Computed values

r²SCAN predicts that tetragonal MgZnGeSiAs4 (I-4) (uniaxial [110] strain of -1.2%) has an E_strain of 0.988 meV/atom and a uniaxial normal stress (compression negative) of -1.152 GPa.